Simulation summary

rhombohedral CaSb2TiO6 (space group R3); r2SCAN; relative permittivity ε_r (electronic contribution, averaged over directions): 4.469; directionally averaged long-wavelength refractive index: 2.114; birefringence (n_e − n_o): -0.163
orthorhombic La2TiO5 (space group Cmcm); HSE06 (remark: doubtful: it includes the strain energy of another functional's geometry); ΔE_f: -3.4 eV per atom